Simulation summary

Within DFT-PBE, Cu2Cd3P10 (space group R3m) (+0.5% uniaxial strain along [1-100]) is found to have a strain energy of 0.180 meV/atom and a uniaxial stress σ (positive in tension) of 0.582 GPa.
wurtzite indium mononitride ((11-20) biaxial strain, ε = -0.75%) was studied in GFN1-xTB (tight binding), where its strain energy equals 0.785 meV/atom and its half-trace of the in-plane stress tensor (compression negative) equals -0.980 GPa.